Task: estimate the r2SCAN result for an O atom (neighbours Ga at 1.89 Å (which has 5 O), Zn at 1.94 Å (4 O), Zn at 1.95 Å (4 O); 2.92 Å from the defect) at interstitial H (charge -1; as H on metal; nearest metals Zn at 1.6 Å, Zn at 1.7 Å, In at 2.3 Å, Ga at 3.3 Å and Zn at 3.5 Å) in low-density a-InGaZnO4 (ρ = 5.53 g/cm³) (remark: such values missed their lab check; a learned potential made the glass; usually not the lowest form at this charge; the sign means little, as η is near 1).
Answer: ¹⁷O quadrupolar coupling constant C_Q -4.88 MHz and quadrupolar asymmetry 0.92